First-principles data

Crystal  Space group  Theory  Result
hafnium tritelluride (HfTe3)  #63  r²SCAN+rVV10  Bader volume averaged over Hf sites 14.8 Å³; Bader volume averaged over Te sites 34.5 Å³
Rb4InBr5  I4  r²SCAN+rVV10  Bader volume averaged over Rb sites 29.5 Å³; Bader volume averaged over In sites 34.8 Å³; Bader volume averaged over Br sites 46.5 Å³
Ga6SnTe10  #5  r²SCAN+rVV10  Bader volume averaged over Ga sites 17.1 Å³; Bader volume averaged over Sn sites 27.2 Å³; Bader volume averaged over Te sites 40.8 Å³
YCr4Fe8  #139  r2SCAN  Bader volume averaged over Y sites 14.3 Å³; Bader volume averaged over Cr sites 11.6 Å³; Bader volume averaged over Fe sites 13.4 Å³
Ni3RhPt2  #123  r2SCAN  Bader volume averaged over Ni sites 10.1 Å³; Bader volume averaged over Rh sites 14.7 Å³; Bader volume averaged over Pt sites 16.2 Å³
La4Rh  #6  r2SCAN  Bader volume averaged over La sites 34.0 Å³; Bader volume averaged over Rh sites 30.5 Å³
Ba2RuCuN  #123  r²SCAN+rVV10  Bader volume averaged over Ba sites 26.6 Å³; Bader volume averaged over Ru sites 26.2 Å³; Bader volume averaged over Cu sites 29.4 Å³; Bader volume averaged over N sites 12.8 Å³
Tl3ScPu2Se6  #12  r²SCAN+rVV10  Bader volume averaged over Tl sites 30.6 Å³; Bader volume averaged over Sc sites 11.2 Å³; Bader volume averaged over Pu sites 21.5 Å³; Bader volume averaged over Se sites 32.5 Å³